Calculated properties

| formula | symmetry | system | functional | remark | result |
|---|---|---|---|---|---|
| monoclinic HfO2 | P21/c, monoclinic | substitutional carbon on the oxygen site neighboring substitutional zirconium on the hafnium site, charge +1, spin 1/2, on the O site with 3 Hf at a mean 2.08 Å, about C1 symmetry, nucleus: O with 2 Hf at 2.04 to 2.13 Å and 1 Zr at 2.10 Å, 2.74 Å from the atom with the most spin | PBEsol on HSE06 geometries | - | isotropic ¹⁷O hyperfine coupling a -4.95 MHz; axial ¹⁷O hyperfine coupling b (A∥ = a + 2b) -4.40 MHz; quadrupole coupling eQVzz/h of ¹⁷O 0.42 MHz; net spin on the atom (in its Voronoi cell) 0.035 electrons |
| monoclinic ZrO2 | - | substitutional titanium on the zirconium site neighboring an oxygen vacancy, charge -1, spin 1/2, on the O site with 3 Zr at a mean 2.09 Å, about C1 symmetry, nucleus: O with 2 Zr at 2.03 to 2.05 Å and 1 Ti at 2.06 Å, 2.06 Å from the atom with the most spin | DD-PBE0 on HSE06 geometries | - | isotropic ¹⁷O hyperfine coupling a 4.77 MHz; axial ¹⁷O hyperfine coupling b (A∥ = a + 2b) -1.67 MHz; quadrupole coupling eQVzz/h of ¹⁷O 0.56 MHz; net spin on the atom (in its Voronoi cell) 0.009 electrons |
| corundum (Al2O3) | - | substitutional gallium on the aluminum site neighboring substitutional zinc on the aluminum site, charge 0, spin 1/2, about C1 symmetry, nucleus: O with 3 Al at 1.88 to 2.02 Å, with the most spin | PBEsol on HSE06 geometries | HSE06, which gave the structure, may spread the hole too far | isotropic ¹⁷O hyperfine coupling a -20.2 MHz; axial ¹⁷O hyperfine coupling b (A∥ = a + 2b) -60.3 MHz; quadrupole coupling eQVzz/h of ¹⁷O -6.01 MHz; net spin on the atom (in its Voronoi cell) 0.383 electrons |
| cubic Y2O3 | - | substitutional bismuth on the yttrium site, charge -1, spin 1/2, on the Y site with 6 O at a mean 2.28 Å, about C3 symmetry, nucleus: O with 3 Y at 2.20 to 2.30 Å and 1 Bi at 2.37 Å, 2.37 Å from the atom with the most spin, mean of 3 alike | DD-PBE0 on HSE06 geometries | this charge is never the stable one | isotropic ¹⁷O hyperfine coupling a -22.3 MHz; axial ¹⁷O hyperfine coupling b (A∥ = a + 2b) -6.89 MHz; quadrupole coupling eQVzz/h of ¹⁷O -2.15 MHz; net spin on the atom (in its Voronoi cell) 0.059 electrons |
| MgO | - | substitutional fluorine on the oxygen site neighboring substitutional scandium on the magnesium site, charge +1, spin 1/2, about C2v symmetry, nucleus: O with 5 Mg at 2.10 to 2.17 Å and 1 Sc at 2.12 Å, 2.12 Å from the atom with the most spin, mean of 2 alike | DD-PBE0 on HSE06 geometries | - | isotropic ¹⁷O hyperfine coupling a 1.85 MHz; axial ¹⁷O hyperfine coupling b (A∥ = a + 2b) -0.54 MHz; quadrupole coupling eQVzz/h of ¹⁷O 0.88 MHz; net spin on the atom (in its Voronoi cell) 0.002 electrons |
| ordered Hf0.5Zr0.5O2 | Pc, monoclinic | substitutional carbon on the oxygen site neighboring substitutional strontium on the hafnium site, polar orthorhombic phase, Hf and Zr in alternate (001) planes, charge +1, spin 1/2, on the O site with 2 Hf and 2 Zr at a mean 2.19 Å, about C1 symmetry, nucleus: O with 1 C at 1.39 Å, 2 Hf at 2.18 to 2.34 Å and 1 Zr at 2.31 Å, 1.39 Å from the atom with the most spin | DD-PBE0 on HSE06 geometries | this charge is never the stable one | isotropic ¹⁷O hyperfine coupling a -10.0 MHz; axial ¹⁷O hyperfine coupling b (A∥ = a + 2b) -14.6 MHz; quadrupole coupling eQVzz/h of ¹⁷O -6.65 MHz; net spin on the atom (in its Voronoi cell) 0.087 electrons |
| α-quartz SiO2 | P3221, trigonal | substitutional carbon on the oxygen site neighboring substitutional zirconium on the silicon site, charge +1, spin 1/2, about C1 symmetry, nucleus: O with 2 Si at 1.60 to 1.61 Å, 3.12 Å from the atom with the most spin | DD-PBE0 on HSE06 geometries | a lower, rearranged state exists | isotropic ¹⁷O hyperfine coupling a -4.56 MHz; axial ¹⁷O hyperfine coupling b (A∥ = a + 2b) -1.04 MHz; quadrupole coupling eQVzz/h of ¹⁷O -5.42 MHz; net spin on the atom (in its Voronoi cell) 0.009 electrons |
| beta-Ga2O3 | - | substitutional cadmium on the gallium site, charge 0, spin 1/2, on the Ga site with 6 O at a mean 2.00 Å, about C1 symmetry, nucleus: O with 3 Ga at 1.86 to 2.07 Å and 1 Cd at 2.21 Å, 4.35 Å from the atom with the most spin | r2SCAN on HSE06 geometries | in a test radical the isotropic part was over 25% off the all-electron value | isotropic ¹⁷O hyperfine coupling a -32.3 MHz; axial ¹⁷O hyperfine coupling b (A∥ = a + 2b) -23.4 MHz |
| cubic In2O3 | - | substitutional nitrogen on the oxygen site neighboring substitutional titanium on the indium site, charge +1, spin 1/2, on the In site with 6 O at a mean 2.19 Å, about C1 symmetry, nucleus: O with 4 In at 2.14 to 2.23 Å, 2.87 Å from the atom with the most spin | r2SCAN on HSE06 geometries | this charge is never the stable one; in a test radical the isotropic part was over 25% off the all-electron value | isotropic ¹⁷O hyperfine coupling a -8.48 MHz; axial ¹⁷O hyperfine coupling b (A∥ = a + 2b) -5.98 MHz |
| sinoite (Si2N2O) | - | substitutional boron on the silicon site neighboring substitutional phosphorus on the silicon site, charge +1, spin 1/2, about C1 symmetry, nucleus: O with 2 Si at 1.61 to 1.65 Å, 2.69 Å from the atom with the most spin | DFT-HSE06 | not fully relaxed | isotropic ¹⁷O hyperfine coupling a -12.2 MHz; axial ¹⁷O hyperfine coupling b (A∥ = a + 2b) -4.26 MHz; quadrupole coupling eQVzz/h of ¹⁷O -5.38 MHz; field-gradient asymmetry η 0.18; net spin on the atom (in its Voronoi cell) 0.022 electrons; net s spin on the atom (in its PAW sphere) 0.002 electrons |
| rutile TiO2 | P42/mnm, tetragonal | substitutional palladium on the titanium site, charge +2, spin 1, about Cs symmetry, nucleus: O with 3 Ti at 1.91 to 2.10 Å, 2.7 Å from the atom with the most spin | PBEsol on HSE06 geometries | a lower, rearranged state exists | isotropic ¹⁷O hyperfine coupling a -4.71 MHz; axial ¹⁷O hyperfine coupling b (A∥ = a + 2b) 3.27 MHz; quadrupole coupling eQVzz/h of ¹⁷O -1.51 MHz; net spin on the atom (in its Voronoi cell) 0.079 electrons |
| HfSiO4 | I41/amd | Si on Hf's site next to Si on Hf's site, charge -1, spin 1/2, about C1 symmetry, nucleus: O with 2 Si at 1.66 to 1.67 Å and 1 Hf at 2.31 Å, 1.67 Å from the atom with the most spin | DD-PBE0 on HSE06 geometries | this charge is never the stable one | isotropic ¹⁷O hyperfine coupling a -37.8 MHz; axial ¹⁷O hyperfine coupling b (A∥ = a + 2b) -6.30 MHz; quadrupole coupling eQVzz/h of ¹⁷O -4.85 MHz; net spin on the atom (in its Voronoi cell) 0.037 electrons |